DFT results

crystal & space group & method & result \\
\hline
bismuth ruthenate (Bi$_{2}$Ru$_{2}$O$_{7}$) & No. 227 & r2SCAN meta-GGA & mean Bi Bader volume 16.6 Å³; mean Ru Bader volume 11.1 Å³; mean O Bader volume 11.8 Å³ \\
MgPd$_{9}$Ga$_{2}$ intermetallic & No. 123 & r2SCAN meta-GGA & mean Mg Bader volume 5.4 Å³; mean Pd Bader volume 16.5 Å³; mean Ga Bader volume 11.9 Å³ \\
Ca$_{2}$La$_{4}$Sb$_{3}$N$_{2}$ & No. 139 & r2SCAN+rVV10 & mean Ca Bader volume 16.0 Å³; mean La Bader volume 22.7 Å³; mean Sb Bader volume 50.9 Å³; mean N Bader volume 18.2 Å³ \\
Ca3Ag3Ga & C2/m & r2SCAN meta-GGA & mean Ca Bader volume 16.0 Å³; mean Ag Bader volume 34.5 Å³; mean Ga Bader volume 24.4 Å³ \\
Sr3Au2Al4 & C2/m & r2SCAN meta-GGA & mean Sr Bader volume 21.1 Å³; mean Au Bader volume 40.7 Å³; mean Al Bader volume 22.6 Å³ \\
Ca$_{2}$(HF)$_{2}$(AsF$_{6}$)(HF$_{2}$)$_{2}$F & No. 95 & r2SCAN meta-GGA & mean Ca Bader volume 11.4 Å³; mean As Bader volume 4.9 Å³; mean H Bader volume 0.9 Å³; mean F Bader volume 14.6 Å³ \\
RbK2VF6 & P21/c & r2SCAN+U & mean Rb Bader volume 25.4 Å³; mean K Bader volume 20.0 Å³; mean V Bader volume 7.8 Å³; mean F Bader volume 16.7 Å³ \\
La$_{10}$Ge$_{3}$P$_{3}$ & No. 189 & r2SCAN meta-GGA & mean La Bader volume 26.2 Å³; mean Ge Bader volume 33.7 Å³; mean P Bader volume 30.6 Å³ \\
calcium iridium platinum boride (Ca$_{2}$Ir$_{4}$PtB$_{4}$) & No. 69 & r2SCAN meta-GGA & mean Ca Bader volume 12.6 Å³; mean Ir Bader volume 18.9 Å³; mean Pt Bader volume 20.7 Å³; mean B Bader volume 8.0 Å³ \\
HoCr$_{2}$Al$_{20}$ intermetallic & No. 227 & r2SCAN meta-GGA & mean Ho Bader volume 16.7 Å³; mean Cr Bader volume 19.1 Å³; mean Al Bader volume 15.7 Å³ \\
Hf$_{4}$C$_{2}$N & No. 12 & r2SCAN meta-GGA & mean Hf Bader volume 14.4 Å³; mean C Bader volume 13.5 Å³; mean N Bader volume 12.6 Å³ \\
Na$_{4}$CaSi$_{2}$Se$_{6}$ & No. 5 & r2SCAN meta-GGA & mean Na Bader volume 10.0 Å³; mean Ca Bader volume 14.1 Å³; mean Si Bader volume 10.8 Å³; mean Se Bader volume 41.1 Å³ \\